Task: estimate the PBEsol result for CaLaNi4Ge4 in P4/mmm, No. 123.
Answer: K_0 109 GPa

Q: What does PET-OMat-S (machine-learned potential) give for Ga2Al5As7 in R3m?
A: The K_0 is 65 GPa.

Task: estimate the SevenNet-l3i5 (machine-learned potential) result for BaSr3O3 in Imm2, No. 44.
Answer: K_0 42 GPa

Task: estimate the SevenNet-0 (machine-learned potential) result for CdZn3S2Te2 in R3m, No. 160.
Answer: K_0 45 GPa

Q: What does PBEsol give for Co2Pt7 in P-31m, No. 162?
A: The K_0 is 270 GPa.

Task: estimate the MACE-MPA-0 (machine-learned potential) result for Co2In2Cu in R3m.
Answer: K_0 95 GPa

Task: estimate the optPBE-vdW result for rocksalt BeO.
Answer: K_0 239 GPa
Experiment gives BeO (P63mc) a bulk modulus of 220 GPa (room temperature or extrapolated to static limit).

Task: estimate the SevenNet-0 (machine-learned potential) result for Fe2CoB2 in P4/mbm, No. 127 (remark: doubtful: it relaxed to a cell whose proportions differ from the given one's by over 8%).
Answer: K_0 255 GPa

Q: What does PBEsol give for ZnAsP in P3m1, No. 156?
A: The K_0 is 81 GPa.

Q: What does PBEsol give for Zn4C in Pm-3m, No. 221?
A: The K_0 is 94 GPa.

Task: estimate the MACE-MPA-0 (machine-learned potential) result for Nb7Co in Pm-3.
Answer: K_0 167 GPa

Task: estimate the HSE06 result for alpha-cristobalite GeO2 in P41212, No. 92.
Answer: K_0 19 GPa
In experiments on GeO2 (argutite, P42/mnm), the bulk modulus is 258 GPa (isothermal).